DFT results

Task: estimate the r2SCAN meta-GGA result for trigonal RbKZrF6 (#163).
Answer: quadrupole coupling size (K) 2.60 MHz, highest NQR line (K) 1.30 MHz, field gradient Vzz (Zr) 3.76 ×10²¹ V/m², field gradient's asymmetry (Zr) 0.00, quadrupole coupling size (Zr) 16.0 MHz and highest NQR line (Zr) 4.80 MHz

Task: estimate the r2SCAN meta-GGA result for Ti2Pt2InBi (I-42d).
Answer: quadrupole coupling size (In) 22.3 MHz, highest NQR line (In) 3.71 MHz, field gradient Vzz (Bi) 4.63 ×10²¹ V/m², field gradient's asymmetry (Bi) 0.00, quadrupole coupling size (Bi) 47.2 MHz and highest NQR line (Bi) 7.87 MHz

Task: estimate the r2SCAN+rVV10 result for monoclinic K2(SH)I (#11).
Answer: quadrupole coupling size (S) 32.5 MHz, highest NQR line (S) 16.2 MHz, field gradient Vzz (I) -1.64 ×10²¹ V/m², field gradient's asymmetry (I) 0.13, quadrupole coupling size (I) 27.2 MHz and highest NQR line (I) 8.15 MHz

Q: What does r2SCAN meta-GGA give for orthorhombic CoInPaS3 (#63)?
A: The quadrupole coupling size (In) is 30.7 MHz and the highest NQR line (In) is 5.05 MHz.

Task: estimate the r2SCAN meta-GGA result for SrIrZn (Imma).
Answer: quadrupole coupling size (Zn) 25.7 MHz and highest NQR line (Zn) 6.87 MHz

Task: estimate the r2SCAN meta-GGA result for orthorhombic SrMnIn4 (#63).
Answer: quadrupole coupling size (Mn) 11.2 MHz and highest NQR line (Mn) 3.11 MHz

Task: estimate the r2SCAN meta-GGA result for Co2ZnGa2 (P4/mbm).
Answer: quadrupole coupling size (Zn) 27.5 MHz, highest NQR line (Zn) 8.26 MHz, field gradient Vzz (Ga) 4.47 ×10²¹ V/m², field gradient's asymmetry (Ga) 0.47, quadrupole coupling size (Ga) 18.5 MHz and highest NQR line (Ga) 9.57 MHz

Q: What does r2SCAN meta-GGA give for tinaksite (K2NaCa2TiSi7O19(OH))?
A: The quadrupole coupling size (Ti) is 9.86 MHz, the highest NQR line (Ti) is 2.08 MHz, the field gradient Vzz (H) is 3.58 ×10²¹ V/m², the field gradient's asymmetry (H) is 0.07, the quadrupole coupling size (H) is 0.247 MHz and the highest NQR line (H) is 0.190 MHz.

Task: estimate the r2SCAN meta-GGA result for hexagonal VMoN2 (#194).
Answer: quadrupole coupling size (Mo) 0.169 MHz, highest NQR line (Mo) 0.046 MHz, field gradient Vzz (N) 0.15 ×10²¹ V/m², field gradient's asymmetry (N) 0.56, quadrupole coupling size (N) 0.076 MHz and highest NQR line (N) 0.067 MHz

Task: estimate the r2SCAN+rVV10 result for FrSnSe2S (P-1).
Answer: quadrupole coupling size (S) 19.4 MHz and highest NQR line (S) 10.9 MHz

Q: What does r2SCAN meta-GGA give for tetragonal CuAmOTe (#129)?
A: The quadrupole coupling size (O) is 0.585 MHz, the highest NQR line (O) is 0.175 MHz, the field gradient Vzz (Te) is 0.45 ×10²¹ V/m² and the field gradient's asymmetry (Te) is 0.00.

Task: estimate the r2SCAN meta-GGA result for orthorhombic Sr4Cu3Mn2O4S4 (#72).
Answer: quadrupole coupling size (Mn) 69.3 MHz, highest NQR line (Mn) 20.7 MHz, field gradient Vzz (S) -4.94 ×10²¹ V/m², field gradient's asymmetry (S) 0.37, quadrupole coupling size (S) 8.29 MHz and highest NQR line (S) 4.24 MHz

Task: estimate the r2SCAN+rVV10 result for monoclinic KLaSiTe4 (#4).
Answer: quadrupole coupling size (La) 27.9 MHz, highest NQR line (La) 5.93 MHz, field gradient Vzz (Si) -0.52 ×10²¹ V/m² and field gradient's asymmetry (Si) 0.77

Q: What does r2SCAN+rVV10 give for orthorhombic ScInS3 (#36)?
A: The quadrupole coupling size (In) is 191 MHz and the highest NQR line (In) is 31.3 MHz.

Task: estimate the r2SCAN+U+rVV10 result for triclinic NaCu2HfCl8 (#2).
Answer: quadrupole coupling size (Cu) 32.0 MHz, highest NQR line (Cu) 16.0 MHz, field gradient Vzz (Hf) -13.1 ×10²¹ V/m², field gradient's asymmetry (Hf) 0.14, quadrupole coupling size (Hf) 1065 MHz and highest NQR line (Hf) 228 MHz

Task: estimate the r2SCAN meta-GGA result for Zr3NiRu2Ga3 (P-62m).
Answer: quadrupole coupling size (Ni) 15.5 MHz, highest NQR line (Ni) 7.73 MHz, field gradient Vzz (Ru) 9.85 ×10²¹ V/m², field gradient's asymmetry (Ru) 0.00, quadrupole coupling size (Ru) 110 MHz and highest NQR line (Ru) 32.9 MHz